SrNiPt3S5O3 in Cm | PET-OMat-S (machine-learned potential) (remark: without LO-TO splitting) | highest zone-center phonon 500 cm⁻¹
tetragonal CoLuC₂ in P4/nmm | PET-OMat-S (machine-learned potential) | lowest optical phonon at the zone centre (negative if imaginary) 101.9 cm⁻¹
orthorhombic Pb₂BaTe₂Se in Immm | DFT-LDA | elastic Debye temperature 175.3 K
rhombohedral GeHfO₃ in R3m | DFT (PBEsol) | formation energy -2.6 eV per atom
MoCu5 in P-62m | SevenNet-l3i5 (machine-learned potential) | shear modulus (Hill average) 41.63 GPa | Young's modulus (Hill average) 115.4 GPa | elastic constant C11 233.2 GPa | elastic constant C12 159.0 GPa | elastic constant C13 119.9 GPa | elastic constant C33 254.5 GPa
Rh5RuAl6 in Cmmm | DFT (PBEsol) | formation energy -1.1 eV per atom
orthorhombic AuNb₆Mo in Amm2 | r2SCAN meta-GGA | density 10.05 g/cm³ | mean distance to the nearest neighbour 2.797 Å | lattice constant a 3.359 Å | lattice constant b 9.200 Å | lattice constant c 9.091 Å | mean distance from the Mo site to its 14 nearest neighbours 3.010 Å
ScAl2GaN4 in Cmmm | SevenNet-l3i5 (machine-learned potential) | volume 10 Å³ per atom
tetragonal PbSnInMg in P4mm | TM | volume 25 Å³ per atom
orthorhombic MoNb in Imm2 | PET-OMAD-S (machine-learned potential) | formation energy -0.1 eV per atom
trigonal Pt₂SnS₄Se₂ in P3m1 | rev-vdW-DF2 (remark: doubtful: the gap is so narrow that the bands may be inverted) | electron effective mass 0.50 electron masses
monoclinic PbK₂Br₄ in C2/m | PET-MAD-S 1.6 (machine-learned potential) | volume 36 Å³ per atom
triclinic C₁₀H₇N₃ in P1̄, (010) in-plane biaxial strain of +2.4%, no out-of-plane cell relaxation | r2SCAN+D3(BJ) | energy relative to the unstrained cell 0.979 meV/atom | mean in-plane stress, positive in tension 0.553 GPa
hexagonal Ti₂Ba₃O₃S₄ in P6₃ | r2SCAN meta-GGA | hole mass (harmonic mean over directions) 4.107 m_e
trigonal ordered In₀.₁₂₅Ga₀.₈₇₅Se₀.₈₇₅S₀.₁₂₅ in P3m1, (0001)-plane biaxial strain: +1% | r2SCAN+D3(BJ) | electron effective mass 0.15 electron masses
rhombohedral PbSi₆CGe₆ in R3m | MACE-MPA-0 (machine-learned potential) | volume 21 Å³ per atom
trigonal TiZr₂SrBa₂O₉ in P3̄m1 | mTASK | electron effective mass 0.73 electron masses
LaFeSi3 in I4mm | optB88-vdW | density of states within about 0.2 eV of the Fermi level 0.466 states/eV per atom
fcc Ar, at 8 GPa | r2SCAN+D3(BJ) | electron effective mass 0.45 electron masses; vs experiment: Ar (solid, Fm-3m) at ambient pressure: electron mass 0.5 m_e (from Wannier series of Xe impurity, impurity exciton spectra)
orthorhombic N in Immm, at 3 GPa | HSE06+D3 | onset of strong absorption (10 per μm) 9.584 eV | reflectance at 589 nm 3.470 % | refractive index at 589 nm 1.458 | extinction coefficient at 589 nm 0.000 | refractive index at 193 nm 1.562 | extinction coefficient at 193 nm 0.000; vs experiment: N2 (solid) at ambient pressure: refractive index 1.22 (4 K)
tetragonal Pt₅CrP in P4/mmm | DFT (PBEsol) | formation energy -0.3 eV per atom
SnReS4 in C2/m, on the lattice of SnReSe4 | r2SCAN+rVV10 | magnetic moment 0.5 μB per atom
orthorhombic AlCdH₅ in Immm | HSE06 hybrid DFT | calculated band gap 0.7 eV
tetragonal ordered SrPd₂As₁.₅Sb₀.₅ in P4̄m2 | DFT-LDA (remark: doubtful: it includes the strain energy of another functional's geometry) | formation energy -0.8 eV per atom